First-principles data

crystal  space group  case  method  remark  result
orthorhombic AlRuGa  Cmcm  -  LDA  doubtful: the average over energy may be far from the value at the Fermi level itself, and can even change the other way  near-Fermi-level density of states (DOS, window half-width ≈ 0.2 eV) 0.220 states/eV per atom
Cu2MoBr6  R-3  +2.4% biaxial strain in the (0001) plane, other dimensions held  rVV10  -  near-Fermi-level density of states (DOS, window half-width ≈ 0.2 eV) 0.569 states/eV per atom; spin polarization around the Fermi energy 97.61 %; maximum spin magnetic moment on a single atom 1.811 μB; energy relative to the unstrained structure 5.888 meV per atom; mean in-plane stress σ_∥ (positive = tensile) 1.338 GPa
cubic HgAl2  Fm-3m  keeping the AuAl2 lattice  PBEsol  -  near-Fermi-level density of states (DOS, window half-width ≈ 0.2 eV) 0.242 states/eV per atom; average v_F 9.063 10⁵ m/s
hexagonal ScNb2B6  P6/mmm  -  HSE06  -  near-Fermi-level density of states (DOS, window half-width ≈ 0.2 eV) 0.180 states/eV per atom; Voigt–Reuss–Hill shear modulus 247.1 GPa; Young's modulus E in the Hill approximation 570.7 GPa; c11 631.5 GPa; c12 84.15 GPa; c13 148.0 GPa
orthorhombic Sc2Si3  Imm2  keeping the Y2Si3 lattice  optB88-vdW  -  near-Fermi-level density of states (DOS, window half-width ≈ 0.2 eV) 0.445 states/eV per atom
La2Al3C  Imm2  -  PBEsol  -  near-Fermi-level density of states (DOS, window half-width ≈ 0.2 eV) 0.537 states/eV per atom
orthorhombic SrCaIr4Ge4  Cmmm  -  SCAN  -  near-Fermi-level density of states (DOS, window half-width ≈ 0.2 eV) 0.244 states/eV per atom
trigonal La3SeS2  P-3m1  -  GAM  -  near-Fermi-level density of states (DOS, window half-width ≈ 0.2 eV) 1.109 states/eV per atom